DFT results

ferroelectric orthorhombic hafnium dioxide, aluminum–titanium defect pair (Al_Hf–Ti_Hf), lowest-energy configuration for each charge state / HSE06 (remark: the pair may not be bound; the supercell may bias an open shell's anisotropy; its two charges lie on unlike sites or axes; it may have changed its form; not checked against measurements) / transition level above the valence band top at -2% biaxial strain in the (001) plane (-1/-2): 4.199 eV
wurtzite ZnO (P63mc), Au on Zn's site, in its lowest form at each charge / HSE06 (remark: it may have changed its form; not checked against measurements) / transition level above the valence band top at -2% biaxial strain in the (001) plane (0/-1): 1.518 eV